compound & space group & system & functional & remark & ΔE$_{f}$ [eV] & experiment \\
\hline
Cu & No. 225 & neutral lattice vacancy & r2SCAN+rVV10 on rescaled r2SCAN geometries & not checked against measurements & 1.26 & Cu (fcc, Fm-3m): vacancy formation energy 1.27 eV (monovacancy, quenching) \\
Mo$_{3}$Si & No. 223 & neutral vacant molybdenum site, μ_Mo taken from the elemental phase & r2SCAN+rVV10 on rescaled r2SCAN geometries & not checked against measurements & 2.35 & - \\
AuAl2 & Fm-3m & neutral Al vacancy, removed Al referred to the pure element & r2SCAN+rVV10 on rescaled r2SCAN geometries & not checked against measurements & 2.01 & - \\
IrAl & Pm-3m & neutral Ir vacancy, removed Ir referred to the pure element & RPBE on rescaled r2SCAN geometries & not checked against measurements; the real crystal is probably full of vacancies, unlike this ideal one & 0.59 & - \\